DFT results

Within r2SCAN+rVV10, P6_322 BaAl2O4(0001) on top of I4/mmm OsAl2(101) is found to have a separation work of 2.41 J/m², a shortest film–substrate distance of 1.82 Å and an interface dipole barrier of -1.24 eV. Within r2SCAN+rVV10, Cu2O(111) with an Ir(111) overlayer is found to have an interface spacing of 1.99 Å. I41md NbP(001) on P-421m BaTe3(100) was studied in r2SCAN+rVV10 with HSE06 band edges (remark: this method failed a lab check: a barrier's change between two metals on one substrate), where its barrier height Φ_Bn equals 1.02 eV and its barrier height Φ_Bp equals 0.36 eV. Fm-3m Rh(100)/R-3m Ba2NF(10-14) was studied in r2SCAN+rVV10 with HSE06 band edges (remark: this method failed a lab check: a barrier's change between two metals on one substrate), where its barrier height Φ_Bn equals 0.55 eV and its barrier height Φ_Bp equals 1.29 eV. crystalline TaZrC2/amorphous ZrO2, with 2 O/nm² at the interface was studied in DFT (r2SCAN) (remark: a learned potential made the glass; this method failed its lab check), where its effective workfunction Φ_eff equals 4.681 eV. Within r2SCAN+rVV10, P6_3/mmc CuScO2(11-20) on top of Fd-3m Ge(100) is found to have a separation work of 0.94 J/m², a shortest film–substrate distance of 1.87 Å and an interface dipole barrier of -1.44 eV. Within r2SCAN+rVV10, Ta3N5(110) with a Pt(111) overlayer is found to have an interface spacing of 1.90 Å. Within r2SCAN+rVV10 with dielectric-dependent hybrid r2SCAN band edges, a film of Fd-3m Ge(110) on I-42d MgSiAs2(110), fit 3 (remark: this method missed its lab check) is found to have a valence band discontinuity ΔE_v (positive if higher in Ge) of 1.18 eV and a conduction band discontinuity ΔE_c (positive if higher in Ge) of -0.19 eV. a film of F-43m ZnTe(100) on Fm-3m SrS(100) was studied in r2SCAN+rVV10 with HSE06 band edges, where its valence band discontinuity ΔE_v (positive if higher in ZnTe) equals 1.56 eV and its conduction band discontinuity ΔE_c (positive if higher in ZnTe) equals 0.18 eV. Experiment gives the interface of Si with Ga2O3 (amorphous) a valence band offset of 3.5 eV (Si's edge is the higher, amorphous Ga2O3, by PLD, XPS Kraut method) and a conduction band offset of 0.2 eV (Ga2O3's edge is the higher, amorphous Ga2O3, by PLD, XPS Kraut method). Within hybrid DFT (HSE06), C2/m Ga2O3(100) on Fd-3m Si(100) (remark: this method missed its lab check) is found to have a valence band discontinuity ΔE_v (positive if higher in Ga2O3) of -3.17 eV and a conduction band discontinuity ΔE_c (positive if higher in Ga2O3) of -0.12 eV. Within r2SCAN+rVV10 with HSE06 band edges, a film of R-3m RbDyO2(10-11) on F-43m ZnSe(110) (remark: 4f levels left out) is found to have a valence band discontinuity ΔE_v (positive if higher in RbDyO2) of -0.65 eV and a conduction band discontinuity ΔE_c (positive if higher in RbDyO2) of 2.05 eV. Within r2SCAN+rVV10, Fm-3m Co2MnAl(100) on top of P4/nmm BiOCl(001) (remark: this method failed a lab check: work of separation) is found to have a separation work of 0.71 J/m². Within r2SCAN+rVV10 with HSE06 band edges, Pbcn V2C(010)/I-42d CuInS2(101) (remark: this method failed a lab check: a barrier's change between two metals on one substrate) is found to have a barrier height Φ_Bn of 0.21 eV and a barrier height Φ_Bp of 0.98 eV. Fm-3m YSe(100) on top of I4/mmm In(101) was studied in r2SCAN+rVV10, where its separation work equals 1.02 J/m², its shortest film–substrate distance equals 3.16 Å and its contact potential difference equals -1.10 eV. P-1 HfZrO4(101) on top of Fm-3m Ag(110) was studied in r2SCAN+rVV10 (remark: this method missed its lab check), where its normal component of the film's electronic dielectric tensor equals 4.57. F-43m LiZnN(110) on P2/c InNbO4(010) was studied in r2SCAN+rVV10 with HSE06 band edges, where its valence band discontinuity ΔE_v (positive if higher in LiZnN) equals 2.71 eV and its conduction band discontinuity ΔE_c (positive if higher in LiZnN) equals -0.26 eV.